Computed values

| Formula | Space group | System | Theory | Remark | Surface energy [J/m2] |
|---|---|---|---|---|---|
| titanium iridium nickel germanide (Ti₂IrNiGe₂) | Pmn2₁, #31 | (100) face, slab thickness = 7.7 Å | PET-OMat-S (machine-learned potential) | - | 1.93 |
| Ta2Nb2CN3 | C2/m | (010) surface, 7.5 Å film | PBE | doubtful: it includes the strain energy of another functional's geometry | 2.85 |
| Ni3Sn4 | C2/m | (001) surface, 5.0 Å film | PBEsol | - | 1.02 |
| WMoN | R3m | (11-20) surface, 7.2 Å film | r2SCAN | doubtful: it includes the strain energy of another functional's geometry | 3.10 |